[hybrid DFT (HSE06)] Si dangling bond (backed by two N and one O) with P in place of the Si near the interface of SiO2 on Si3N4, 0.7 Å into the amorphous Si3N4 from interface 2 (remark: one site in one model; this method missed its lab check): ε(0/-1) − E_VBM, a-Si3N4 = 2.70 eV